rhombohedral CaRb₆Br₈ in R-3, No. 148 | HSE | calculated least direct gap 5.39 eV | calculated band gap with spin-orbit coupling 5.22 eV | calculated least direct gap with spin-orbit coupling 5.22 eV
monoclinic TiCaLiF₆ in Cc, No. 9 | HSE | calculated least direct gap 3.39 eV
monoclinic AlSBr in C2/m, No. 12 | HSE | calculated least direct gap 4.29 eV | calculated band gap with spin-orbit coupling 4.21 eV
hexagonal InCa₃N₃ in P6₃/m, No. 176 | r²SCAN | calculated least direct gap 1.22 eV
cubic VSnCs₂Br₆ in Fm-3m, No. 225 | HSE | calculated least direct gap 3.33 eV | calculated band gap with spin-orbit coupling 3.23 eV
trigonal Ba(SH)₂ (barium hydrogen sulfide) in P-3m1, No. 164 | HSE | calculated least direct gap 4.66 eV | calculated band gap with spin-orbit coupling 4.22 eV
C13H19NO7 in P21 | HSE | calculated least direct gap 4.65 eV | calculated band gap with spin-orbit coupling 4.65 eV
monoclinic ZnPb₂TeO₆ in C2/m, No. 12 | HSE | calculated least direct gap 3.50 eV | calculated band gap with spin-orbit coupling 2.82 eV | calculated least direct gap with spin-orbit coupling 3.50 eV
tetragonal NiMgK₂F₆ in P4/mmm, No. 123 | HSE | calculated least direct gap 6.38 eV
Ca3GeBr2 in Immm | HSE | calculated least direct gap 0.77 eV | calculated band gap with spin-orbit coupling 0.60 eV
tetragonal AgSrSeF in P4/nmm, No. 129 | HSE | calculated least direct gap 2.06 eV | calculated band gap with spin-orbit coupling 1.98 eV
cubic BaO (barium oxide) in Pm-3n, No. 223 | HSE | calculated least direct gap 2.10 eV | calculated band gap with spin-orbit coupling 2.10 eV; vs measured: BaO (Fm-3m): band gap 4.2 eV (single crystal); BaO (NaCl type, Fm-3m): smallest direct gap 3.98 eV (single crystal, 2 K, direct gap at X point)